We ran r²SCAN on NiPd3 intermetallic (I4/mmm) and found that its density is 11.2 g/cm³.
When BaCa2Y (P4/mmm) is calculated with r²SCAN, the density is 2.85 g/cm³.
When the magnesium niobium oxide MgNb5O8 (P4/m) is calculated with r²SCAN (remark: elastically unstable), the density is 5.92 g/cm³.
When LiGeTaO5 (C2/c) is calculated with r²SCAN, the density is 5.64 g/cm³.
When Ti3Al5 intermetallic (P4/mmm) is calculated with r²SCAN, the density is 3.65 g/cm³.
When the strontium ruthenium niobium oxide Sr2RuNbO6 (I4/m) is calculated with r²SCAN, the density is 6.15 g/cm³.
We ran r2SCAN+U on CoCrTeO6 (P-31c) and found that its density is 5.77 g/cm³.
We ran r2SCAN+rVV10 on BaYAuTe2S (Cmcm) and found that its density is 6.87 g/cm³.
We ran r2SCAN+rVV10 on the barium gold tin antimonide BaAu4SnSb2 (P4/mmm) and found that its density is 10.7 g/cm³.
When Cd2OSe (Pnma) is calculated with r²SCAN, the density is 6.53 g/cm³.
When La2Cu3GaSn4 (P-4m2) is calculated with r²SCAN, the density is 7.61 g/cm³.
When La2MgNiO6 (C2/m) is calculated with r2SCAN+U, the density is 6.65 g/cm³.